Calculated properties

crystal & symmetry & functional & bulk modulus [GPa] \\
\hline
Sc$_4$MgPt$_5$ & P4/mmm, #123 & r2SCAN meta-GGA & 145 \\
α-LiGaO$_2$ & - & r2SCAN meta-GGA & 141 \\
Cu$_2$MgIn$_2$S$_5$ & C222, #21 & r2SCAN meta-GGA & 70 \\
Ca$_4$LaTe$_5$ & R$\bar{3}$m, #166 & r²SCAN+rVV10 & 45 \\